DFT results

compound & symmetry & case & method & remark & magnetization M [Bohr magnetons per atom] \\
\hline
manganese aluminum gallium germanide Mn$_4$AlGa$_3$Ge$_4$ & #107 & - & DFT (r2SCAN) & - & 0.82 \\
manganese titanium sulfide Mn$_2$TiS$_4$ & #12 & (0 1 0) face, 6.6 Å thick film & DFT (PBEsol) & - & 1.04 \\
Fe5Co4Ge & C2/m & (100) surface, 23.0 Å film & DFT (PBEsol) & - & 1.87 \\
Mn$_2$Fe$_2$Co$_3$ intermetallic & #44 & (1 0 0) face, 6.1 Å thick film & DFT (PBEsol) & doubtful & 1.34 \\